## half-Heusler LuPtSb (space group F-43m)
HSE06 results
calculated minimum direct band gap: 0.42 eV
calculated E_gap with SO coupling: 0.21 eV
calculated minimum direct band gap with spin-orbit coupling: 0.21 eV

## Ge(SO4)2 (space group C2/m)
r2SCAN+rVV10 results
stiffness coefficient c44: 10.7 GPa
stiffness coefficient c55: 20.7 GPa
stiffness coefficient c66: 9.6 GPa
stiffness coefficient c15: -4.6 GPa
stiffness coefficient c25: -1.8 GPa
stiffness coefficient c35: -20.0 GPa

## Ba2GeSe4 (space group P21/m)
r2SCAN+rVV10 results
5p orbital population per Ba atom (occupied states): 6.0
Ba 5p-band center vs. VBM (occupied states): -12.57 eV
4s orbital population per Ge atom (occupied states): 1.2
Ge 4s-band center vs. VBM (occupied states): -9.56 eV
4p orbital population per Ge atom (occupied states): 2.4
4p orbital population per Se atom (occupied states): 4.9

## Y2MnAg (space group P4/mmm)
r2SCAN results
hyperbolic bandwidth: 0.00 eV
mean imaginary dielectric constant ε₂ due to interband transitions at wavelengths of 800 to 2500 nm: 29

## Sr3Pt2Sb4 (space group C2/m)
r2SCAN+rVV10 results
mean imaginary dielectric constant ε₂ due to interband transitions at wavelengths of 800 to 2500 nm: 27

## YMgZnAl (space group F-43m)
r2SCAN results
V/N: 20 Å³/atom

## Zr8C5N3 (space group R-3m)
r2SCAN results
imaginary part of the interband dielectric function at 3 eV: 9.2
imaginary part of the interband dielectric function at 5 eV: 10

## Ba6Sr8Ca (space group R-3)
r2SCAN results
shear modulus μ: 5.0 GPa
E: 12.9 GPa
transverse contraction ratio: 0.29
calculated density: 2.86 g/cm³
bulk modulus of elasticity: 10.0 GPa
AU: 1.8